ordered In0.75Ga0.25P (I-42m) by r2SCAN -> shear modulus G 39 GPa, Young modulus 99 GPa
LiTcO4 (Fd-3m) by r2SCAN -> q_Bader(O) -0.88 e
K2CuBeCl6 (P2_1/m) by r²SCAN+rVV10 -> computed smallest direct band-gap energy E_g,dir 1.27 eV
VReBr3Cl3 (P3) by r²SCAN+U -> density 4.40 g/cm³, formation energy with respect to competing phases 42 meV/atom
double perovskite K2NaAlH6 by HSE06 -> computed band gap E_g 3.49 eV
CsRbTe (Pnma) by HSE06 under pressure (with r²SCAN's cells and pressures) -> HSE06 band gap volume deformation potential -3.04 eV, derivative of the minimum direct HSE06 bandgap with respect to ln V -3.04 eV
K2CrF6 (Fm-3m) by PBE -> density 2.73 g/cm³, formation energy with respect to competing phases -39 meV/atom, cohesive energy per atom 4.17 eV/atom
B1 SrTe by HSE06 -> average volume per atom 37.6 Å³/atom